Simulation summary

crystal  space group  functional  shear modulus [GPa]  Young's modulus [GPa]  Poisson ratio  density [g/cm³]  hydrostatic bulk modulus [GPa]  universal anisotropy index
La3AgAl  C2/m  r2SCAN meta-GGA  18.1  46.9  0.30  6.25  38.3  0.59
hexagonal SrLa2Cu6  No. 191  r2SCAN meta-GGA  16.3  45.2  0.38  6.54  62.1  0.23
orthorhombic Nb5Pt3  No. 65  r2SCAN meta-GGA  67.4  184  0.36  13  222  3.0
cubic DyAg2In  No. 225  r2SCAN meta-GGA  28.1  76.1  0.36  9.84  87.8  2.4